DFT results

## Li2ZnGeTe4 (space group I-42m)
r2SCAN+rVV10 results
compression modulus: 33 GPa

## Li3Ag2AuGa4Al2O12 (space group C2/m)
DFT-r2SCAN results
compression modulus: 154 GPa